Calculated properties

| Compound | Case | Method | avg. Bader charge (bonded Cl neighbors, pre-kick) [e] | avg. Bader charge (bonded Mo neighbors, pre-kick) [e] | avg. Bader charge (bonded S neighbors, pre-kick) [e] |
|---|---|---|---|---|---|
| ML MoS2:Cl (Cl in place of S, 8.6 per nm²) | recoil ejection of MoCl from the surface, kick away from the surface along its normal, on MoCl as a whole incl. bridging ligands, 3 Mo-S, 2 Mo-Cl and 2 Cl-Mo anchoring bonds, Mo 1.97 Å below the topmost atom, 1.40 nm² cell, 0 K | r²SCAN | -0.55 | 1.12 | -0.53 |